Calculated properties

## K3HgInTeS3 (P21/c), (11-1) surface
r²SCAN results
remark: perhaps lowered by a distortion
specific surface energy: 0.23 J m-2

## YMg4Cu (Cmmm), (010) surface
r²SCAN results
specific surface energy: 0.91 J m-2

## (1 0 -1) AuGe<sub>6</sub>P<sub>6</sub> surface (C2/m, No. 12)
r²SCAN results
specific surface energy: 0.18 J m-2

## (1 1 -2) LiCaB<sub>9</sub> surface (C2/m, No. 12)
r²SCAN results
specific surface energy: 1.91 J m-2

## (1 0 0) half-Heusler HfPtGe surface
r²SCAN results
specific surface energy: 2.10 J m-2

## YWSbO6 (P212121), (021) surface
r²SCAN results
remark: perhaps lowered by a distortion
specific surface energy: 0.50 J m-2

## (0 0 1) chalcostibite copper antimony disulphide surface (Pnma, No. 62)
r²SCAN+rVV10 results
specific surface energy: 0.39 J m-2

## MgZn2Be3S6 (Pna21), (100) surface
r²SCAN results
specific surface energy: 0.55 J m-2